First-principles data

[revTPSS] HfNi3 (Pm-3m): average band velocity magnitude at EF = 1.499 10⁵ m/s
[GGA-PBEsol] PtRh (P4/mmm) (remark: doubtful): average band velocity magnitude at EF = 3.973 10⁵ m/s